First-principles data

compound; space group; case; functional; calculated lowest direct band-gap energy E_dir [eV]
chalcopyrite GaAlAs₂ (1 1 0) surface; -; slab thickness = 6.0 Å; HISS+SOC; 1.273
Pb5 S1 Se2 Te2 (0 1 0) surface; C2/m, #12; slab thickness = 4.4 Å; DFT-HSE06; 1.927
Cs1 I3 Zn1 (0 0 1) surface; C2/m, #12; slab thickness = 12.3 Å; DFT-HSE06; 4.498
Sc2CrH6; Fm-3m; -; DFT-HSE06; 1.500